Calculated properties

| compound | symmetry | functional | result |
|---|---|---|---|
| Pd6HgTe2 | I-4m2 | r2SCAN+rVV10 | formation energy -0.2 eV per atom |
| BaAl2Ti2O8 | P-3 | DFT-r2SCAN | density 3.24 g/cm³; energy above competing phases 60 meV/atom; cohesive energy 6.48 eV/atom |